We ran scalar-relativistic ωB97M-V on an isolated pair of neutral Al and Cu atoms (lowest electronic state found, relative to the separate atoms) (remark: not checked against measurements) and found that its interaction energy (0.2 Å apart) is 7201.4 eV, its interaction energy (0.25 Å apart) is 4576.6 eV, its interaction energy (0.3 Å apart) is 2987.8 eV, its interaction energy (0.35 Å apart) is 2021.7 eV, its interaction energy (0.4 Å apart) is 1411.1 eV and its interaction energy (0.45 Å apart) is 1010.8 eV.
We ran scalar-relativistic PBE0 on a two-atom system of uncharged Mg and Cu in free space (lowest electronic state found, relative to the separate atoms) (remark: not checked against measurements) and found that its interaction energy (1 Å apart) is 53.72 eV, its interaction energy (1.1 Å apart) is 33.59 eV, its interaction energy (1.2 Å apart) is 21.50 eV, its interaction energy (1.3 Å apart) is 14.03 eV, its interaction energy (1.4 Å apart) is 9.218 eV and its interaction energy (1.5 Å apart) is 6.004 eV.
We ran scalar-relativistic ωB97M-V on a two-atom system of uncharged Br and Ba in free space (lowest electronic state found, relative to the separate atoms) (remark: not checked against measurements) and found that its interaction energy (0.3 Å apart) is 11274.0 eV, its interaction energy (0.35 Å apart) is 7679.8 eV, its interaction energy (0.4 Å apart) is 5273.8 eV, its interaction energy (0.45 Å apart) is 3737.4 eV, its interaction energy (0.5 Å apart) is 2746.8 eV and its interaction energy (0.6 Å apart) is 1592.7 eV.
When an isolated pair of neutral Hg and Pb atoms (lowest electronic state found, relative to the separate atoms) is calculated with scalar-relativistic ωB97M-V (remark: not checked against measurements), the interaction energy (1 Å apart) is 416.4 eV and the interaction energy (1.1 Å apart) is 269.2 eV.
When a two-atom system of uncharged Ga and Br in free space (lowest electronic state found, relative to the separate atoms) is calculated with scalar-relativistic LDA (remark: not checked against measurements), the interaction energy (2 Å apart) is -4.155 eV.
We ran scalar-relativistic ωB97M-V on a two-atom system of uncharged Fe and Cu in free space (lowest electronic state found, relative to the separate atoms) (remark: not checked against measurements) and found that its interaction energy (0.25 Å apart) is 8049.8 eV, its interaction energy (0.3 Å apart) is 5206.3 eV, its interaction energy (0.35 Å apart) is 3556.4 eV, its interaction energy (0.4 Å apart) is 2483.6 eV, its interaction energy (0.45 Å apart) is 1700.4 eV and its interaction energy (0.5 Å apart) is 1187.2 eV.
We ran scalar-relativistic Hartree-Fock on a two-atom system of uncharged V and Te in free space (lowest electronic state found, relative to the separate atoms) (remark: not checked against measurements) and found that its interaction energy (0.7 Å apart) is 635.3 eV, its interaction energy (0.8 Å apart) is 401.2 eV, its interaction energy (0.9 Å apart) is 266.1 eV, its interaction energy (1 Å apart) is 179.7 eV, its interaction energy (1.1 Å apart) is 119.7 eV and its interaction energy (1.2 Å apart) is 79.34 eV.
We ran scalar-relativistic r2SCAN on a two-atom system of uncharged Tc and I in free space (lowest electronic state found, relative to the separate atoms) (remark: not checked against measurements; r2SCAN's free Tc atom has a configuration that isn't the lowest in CCSD(T)) and found that its interaction energy (1.1 Å apart) is 176.7 eV, its interaction energy (1.2 Å apart) is 116.7 eV, its interaction energy (1.3 Å apart) is 77.79 eV, its interaction energy (1.4 Å apart) is 51.25 eV, its interaction energy (1.5 Å apart) is 33.33 eV and its interaction energy (1.6 Å apart) is 21.18 eV.
We ran scalar-relativistic MP2 on a two-atom system of uncharged K and Ti in free space (lowest electronic state found, relative to the separate atoms) (remark: not checked against measurements) and found that its interaction energy (1.3 Å apart) is 26.97 eV, its interaction energy (1.4 Å apart) is 18.70 eV, its interaction energy (1.5 Å apart) is 13.04 eV, its interaction energy (1.6 Å apart) is 9.083 eV and its interaction energy (1.8 Å apart) is 4.555 eV.
We ran scalar-relativistic Hartree-Fock on a two-atom system of uncharged Mg and Os in free space (lowest electronic state found, relative to the separate atoms) (remark: not checked against measurements) and found that its interaction energy (0.6 Å apart) is 730.7 eV, its interaction energy (0.7 Å apart) is 430.0 eV and its interaction energy (0.8 Å apart) is 267.6 eV.
We ran scalar-relativistic PBE0 on an isolated pair of neutral Ne and Cd atoms (lowest electronic state found, relative to the separate atoms) (remark: not checked against measurements) and found that its interaction energy (1.8 Å apart) is 3.052 eV, its interaction energy (2 Å apart) is 1.530 eV, its interaction energy (2.2 Å apart) is 0.803 eV, its interaction energy (2.4 Å apart) is 0.431 eV, its interaction energy (2.6 Å apart) is 0.231 eV and its interaction energy (2.8 Å apart) is 0.121 eV.
When a two-atom system of uncharged Rh and Hg in free space (lowest electronic state found, relative to the separate atoms) is calculated with scalar-relativistic LDA (remark: not checked against measurements), the interaction energy (0.4 Å apart) is 8050.6 eV, the interaction energy (0.45 Å apart) is 5602.8 eV, the interaction energy (0.5 Å apart) is 4011.2 eV, the interaction energy (0.6 Å apart) is 2207.4 eV, the interaction energy (0.7 Å apart) is 1271.7 eV and the interaction energy (0.8 Å apart) is 745.2 eV.
When an isolated pair of neutral He and Sc atoms (lowest electronic state found, relative to the separate atoms) is calculated with scalar-relativistic CCSD(T) (remark: not checked against measurements), the interaction energy (1.2 Å apart) is 7.306 eV, the interaction energy (1.3 Å apart) is 4.883 eV, the interaction energy (1.4 Å apart) is 3.294 eV, the interaction energy (1.5 Å apart) is 2.267 eV, the interaction energy (1.6 Å apart) is 1.612 eV and the interaction energy (1.8 Å apart) is 0.927 eV.
We ran scalar-relativistic ωB97M-V on a two-atom system of uncharged He and Y in free space (lowest electronic state found, relative to the separate atoms) (remark: not checked against measurements) and found that its interaction energy (2.2 Å apart) is 0.409 eV, its interaction energy (2.4 Å apart) is 0.299 eV, its interaction energy (2.6 Å apart) is 0.222 eV, its interaction energy (2.8 Å apart) is 0.160 eV, its interaction energy (3 Å apart) is 0.110 eV and its interaction energy (3.25 Å apart) is 0.065 eV.
When a two-atom system of uncharged Kr and W in free space (lowest electronic state found, relative to the separate atoms) is calculated with scalar-relativistic CCSD(T) (remark: not checked against measurements; lacks spin-orbit coupling, which matters here), the interaction energy (1.8 Å apart) is 8.665 eV, the interaction energy (2 Å apart) is 3.878 eV, the interaction energy (2.2 Å apart) is 1.829 eV, the interaction energy (2.4 Å apart) is 0.983 eV, the interaction energy (2.6 Å apart) is 0.507 eV and the interaction energy (2.8 Å apart) is 0.247 eV.
We ran scalar-relativistic ωB97M-V on an isolated pair of neutral B and Se atoms (lowest electronic state found, relative to the separate atoms) (remark: not checked against measurements) and found that its interaction energy (1.4 Å apart) is -1.301 eV and its interaction energy (1.5 Å apart) is -3.338 eV.
We ran scalar-relativistic LDA on an isolated pair of neutral N and P atoms (lowest electronic state found, relative to the separate atoms) (remark: not checked against measurements) and found that its interaction energy (0.1 Å apart) is 7969.1 eV, its interaction energy (0.125 Å apart) is 5598.6 eV, its interaction energy (0.15 Å apart) is 4142.4 eV, its interaction energy (0.2 Å apart) is 2506.6 eV, its interaction energy (0.25 Å apart) is 1623.8 eV and its interaction energy (0.3 Å apart) is 1086.8 eV.
We ran scalar-relativistic MP2 on a two-atom system of uncharged Ca and Fe in free space (lowest electronic state found, relative to the separate atoms) (remark: not checked against measurements; far from CCSD(T), as second order isn't enough) and found that its interaction energy (1.1 Å apart) is 32.74 eV, its interaction energy (1.2 Å apart) is 17.73 eV, its interaction energy (1.3 Å apart) is 8.673 eV, its interaction energy (1.4 Å apart) is 4.495 eV and its interaction energy (1.5 Å apart) is 3.261 eV.
When a two-atom system of uncharged O and Cr in free space (lowest electronic state found, relative to the separate atoms) is calculated with scalar-relativistic Hartree-Fock (remark: not checked against measurements), the interaction energy (0.125 Å apart) is 9519.0 eV, the interaction energy (0.15 Å apart) is 6937.5 eV, the interaction energy (0.2 Å apart) is 3979.9 eV, the interaction energy (0.25 Å apart) is 2464.1 eV, the interaction energy (0.3 Å apart) is 1628.9 eV and the interaction energy (0.35 Å apart) is 1137.1 eV.
We ran scalar-relativistic LDA on an isolated pair of neutral P and Bi atoms (lowest electronic state found, relative to the separate atoms) (remark: not checked against measurements) and found that its interaction energy (0.7 Å apart) is 622.0 eV, its interaction energy (0.8 Å apart) is 379.2 eV and its interaction energy (0.9 Å apart) is 236.0 eV.
When a two-atom system of uncharged C and Al in free space (lowest electronic state found, relative to the separate atoms) is calculated with scalar-relativistic PBE0 (remark: not checked against measurements), the interaction energy (0.7 Å apart) is 81.33 eV, the interaction energy (0.8 Å apart) is 52.62 eV, the interaction energy (0.9 Å apart) is 35.06 eV, the interaction energy (1 Å apart) is 23.20 eV, the interaction energy (1.1 Å apart) is 14.79 eV and the interaction energy (1.2 Å apart) is 8.936 eV.
We ran scalar-relativistic CCSD(T) on a two-atom system of uncharged Sr and Ta in free space (lowest electronic state found, relative to the separate atoms) (remark: not checked against measurements) and found that its interaction energy (0.6 Å apart) is 1693.6 eV, its interaction energy (0.7 Å apart) is 958.7 eV, its interaction energy (0.8 Å apart) is 576.9 eV, its interaction energy (0.9 Å apart) is 358.3 eV and its interaction energy (1 Å apart) is 226.7 eV.
We ran scalar-relativistic LDA on a two-atom system of uncharged Y and Nb in free space (lowest electronic state found, relative to the separate atoms) (remark: not checked against measurements; the basis may hold a barely bound electron too tightly) and found that its interaction energy (0.35 Å apart) is 6569.9 eV.
When a two-atom system of uncharged Si and Ge in free space (lowest electronic state found, relative to the separate atoms) is calculated with scalar-relativistic ωB97M-V (remark: not checked against measurements), the interaction energy (0.5 Å apart) is 889.2 eV, the interaction energy (0.6 Å apart) is 510.4 eV, the interaction energy (0.7 Å apart) is 290.0 eV, the interaction energy (0.8 Å apart) is 170.5 eV, the interaction energy (0.9 Å apart) is 105.0 eV and the interaction energy (1 Å apart) is 67.23 eV.
When an isolated pair of neutral P and Cs atoms (lowest electronic state found, relative to the separate atoms) is calculated with scalar-relativistic CCSD(T) (remark: not checked against measurements), the interaction energy (1.6 Å apart) is 16.09 eV, the interaction energy (1.8 Å apart) is 6.985 eV, the interaction energy (2 Å apart) is 2.956 eV, the interaction energy (2.2 Å apart) is 1.180 eV, the interaction energy (2.4 Å apart) is 0.403 eV and the interaction energy (2.6 Å apart) is -0.368 eV.
When an isolated pair of neutral Nb and Hg atoms (lowest electronic state found, relative to the separate atoms) is calculated with scalar-relativistic Hartree-Fock (remark: not checked against measurements), the interaction energy (0.8 Å apart) is 721.0 eV, the interaction energy (0.9 Å apart) is 438.0 eV, the interaction energy (1 Å apart) is 273.2 eV, the interaction energy (1.1 Å apart) is 175.1 eV, the interaction energy (1.2 Å apart) is 114.9 eV and the interaction energy (1.3 Å apart) is 77.03 eV.
We ran scalar-relativistic Hartree-Fock on an isolated pair of neutral Ar and Mn atoms (lowest electronic state found, relative to the separate atoms) (remark: not checked against measurements) and found that its interaction energy (0.5 Å apart) is 898.5 eV, its interaction energy (0.6 Å apart) is 528.1 eV, its interaction energy (0.7 Å apart) is 306.9 eV, its interaction energy (0.8 Å apart) is 183.3 eV, its interaction energy (0.9 Å apart) is 118.0 eV and its interaction energy (1 Å apart) is 80.95 eV.
When a two-atom system of uncharged F and Co in free space (lowest electronic state found, relative to the separate atoms) is calculated with scalar-relativistic CCSD(T) (remark: not checked against measurements), the interaction energy (0.4 Å apart) is 951.9 eV, the interaction energy (0.45 Å apart) is 658.7 eV, the interaction energy (0.5 Å apart) is 464.1 eV, the interaction energy (0.6 Å apart) is 245.2 eV, the interaction energy (0.7 Å apart) is 139.7 eV and the interaction energy (0.8 Å apart) is 83.25 eV.
We ran scalar-relativistic LDA on a two-atom system of uncharged Ge and Re in free space (lowest electronic state found, relative to the separate atoms) (remark: not checked against measurements) and found that its interaction energy (0.8 Å apart) is 470.9 eV and its interaction energy (0.9 Å apart) is 284.6 eV.
We ran scalar-relativistic Hartree-Fock on a two-atom system of uncharged Cl and Br in free space (lowest electronic state found, relative to the separate atoms) (remark: not checked against measurements) and found that its interaction energy (1.8 Å apart) is 1.082 eV and its interaction energy (2 Å apart) is -0.549 eV.
We ran scalar-relativistic MP2 on a two-atom system of uncharged N and Re in free space (lowest electronic state found, relative to the separate atoms) (remark: not checked against measurements) and found that its interaction energy (0.5 Å apart) is 779.4 eV, its interaction energy (0.6 Å apart) is 427.8 eV and its interaction energy (0.7 Å apart) is 238.7 eV.
We ran scalar-relativistic ωB97M-V on a two-atom system of uncharged Ca and Ta in free space (lowest electronic state found, relative to the separate atoms) (remark: not checked against measurements; lacks spin-orbit coupling, which matters here) and found that its interaction energy (1.6 Å apart) is 11.67 eV, its interaction energy (1.8 Å apart) is 5.120 eV, its interaction energy (2 Å apart) is 2.587 eV, its interaction energy (2.2 Å apart) is 1.295 eV and its interaction energy (2.4 Å apart) is 0.507 eV.